Calculated properties

intermetallic Mg4HfAg5 in P4/mmm, tetragonal, (1 0 1) facet, 6.3 Å thick film | PBEsol | work function: 3.86 eV
NpSeO5, two-dimensional crystal | SOGGA | ionization potential (IP): 5.45 eV
In2Ga2PAs3 in P-4m2, tetragonal, neutral phosphorus-on-indium antisite, relative to the pure elements, supercell of 32 atoms | HSE06 (remark: doubtful: it includes the strain energy of another functional's geometry) | energy of formation: 2.83 eV
ZrAl2Si in I4/mmm, (100) surface, 9.6 Å film | PBEsol | N(E) within ~0.2 eV of EF: 0.399 states/eV per atom